Calculated properties

Mn₂NiO₈, Ru substituting for Mn in a sheet, 1 in 6 | GGA-PBEsol | net spin moment of the cell 5 μB | largest spin moment on one atom 1.117 μB
Ti₅Si(100) (space group Cmmm, orthorhombic), 3.9 Å film | vdW-DF-cx | density of states within about 0.2 eV of the Fermi level 1.430 states/eV per atom